Computed values

At the SevenNet-l3i5 (machine-learned potential) level, Co2 Mo1 Pt4 W1 (space group Amm2) ((1+1) SL) shows a V/N of 14 Å3/atom.